{"compound": "non-crystalline In–Ga–Zn oxide with [In]:[Ga]:[Zn] = 1:1:2", "system": "O atom (bonded to 1 In, 1 Ga and 1 Zn; 3.49 Å from the defect) at interstitial H (charge -1; as a hydroxyl; nearest metals Zn at 2.5 Å, Zn at 2.6 Å, Ga at 2.7 Å, In at 2.9 Å and Zn at 3.0 Å)", "method": "DFT (r2SCAN)", "remark": "not checked against measurements; a learned potential made the glass; metals trap two of the electrons, and in HSE06 such forms are almost never as stable as charge +1; includes a lasting rearrangement of the glass; without the cell's charged background, about 0.2 eV higher per unit of positive charge; with the core hole its sign may differ", "ΔEB(O 1s, initial state) with respect to the pristine-film O average [eV]": 0.34, "O 1s binding energy shift in the initial-state approximation, relative to the same atom without the defect [eV]": 0.14}
{"compound": "amorphous TiSi2O6", "system": "one NH3 molecule", "method": "PBE0-D3(BJ) on r²SCAN+rVV10 geometries", "remark": "not checked against measurements; a learned potential made the glass; in some cells one of the path's saddles is unconfirmed, so the barrier may be too low, or a lower path may be missing, or counted from a lower form of the glass", "median Ea for permeation (highest transition state on the easiest route through the glass vs. the free gas, n = 5 cells) [eV]": 0.35, "median of ETS − E_min for diffusion over 5 cells (TS: highest point of the easiest path through the glass, min: lowest-energy site) [eV]": 1.36}
{"compound": "CF3(a) → CF2(a) + F(a) on the Rh(100) facet", "method": "rev-vdW-DF2", "remark": "this method missed its lab check", "forward activation barrier from the adsorbed reactant [eV]": 0.34}
{"compound": "Au3Hf", "space_group": "Pmmn, #59", "system": "top surface (101), transport along [010], monocrystalline, completely diffuse boundary scattering, cell chosen with a < b", "method": "r²SCAN + a Boltzmann size-effect model", "remark": "not checked against measurements; its bulk resistivity comes from a calculation that missed its lab check", "ρ_film (5 nm, 295 K) [uOhm cm]": 23.1, "ρ_film (10 nm, 295 K) [uOhm cm]": 18.7, "ρ_film (20 nm, 295 K) [uOhm cm]": 16.4}